First-principles data

CaAuSb (space group F-43m) by DFT-r2SCAN => G 31 GPa, elastic modulus (E) 80 GPa